Calculated properties

When the (11-24) facet of terbium zirconium boride TbZrB₄ (space group P6/mmm) is calculated with r2SCAN, the electron work function is 3.36 eV.